First-principles data

monoclinic hafnium dioxide, Te-for-O substitution, on the O site with 4 Hf neighbours at a mean 2.20 Å, net spin 1 μB at charge +5 and 0 μB at charge +4, in a metastable form at charge +4; HISS (remark: it has rearranged away from the named sites; one charge is never the lowest (negative U); an unsure charge correction); mass-weighted displacement ΔQ between charge states +5 and +4 3.45 amu^½ Å; largest atomic displacement between the +5 and +4 charge states 0.28 Å